DFT results

CHC(O)CHO* on Cu(111) by rev-vdW-DF2 => shortest bond from adsorbate C to surface Cu 2.03 Å, shortest bond from adsorbate O to surface Cu 1.97 Å, longest C-H bond length within the adsorbate 1.12 Å, longest C-C bond length within the adsorbate 1.52 Å, longest C-O bond length within the adsorbate 1.29 Å